{"compound": "polar o-Hf0.5Zr0.5O2 with 6.25% of the cations replaced by Ba and 3.12% of the O sites left vacant as compensation", "system": "(001) film at +2% biaxial strain, one quasi-random Hf15Zr15Ba2O62 cell, single domain, axis 1 the long one and 3 along the polarization as counted from fluorite", "method": "DFT (r2SCAN)", "remark": "not checked against measurements", "33 component of the piezoelectric stress tensor e [C/m2]": -2.19, "31 component of the piezoelectric stress tensor e [C/m2]": -3.67, "32 component of the piezoelectric stress tensor e [C/m2]": -2.79, "15 component of the piezoelectric stress tensor e [C/m2]": -0.82, "24 component of the piezoelectric stress tensor e [C/m2]": 0.11}
{"compound": "gaseous GeCl2(OMe2)", "method": "PBE0-D3(BJ)", "dipole moment μ [D]": 4.85, "highest occupied molecular orbital eigenvalue, ε_HOMO [eV]": -7.34, "computed ε_LUMO − ε_HOMO [eV]": 6.20, "zero-point vibrational energy (ZPVE) [kJ/mol]": 221.5, "absolute entropy at 298 K (standard state) [J/(mol K)]": 413, "strongest IR band position (harmonic) [1/cm]": 343}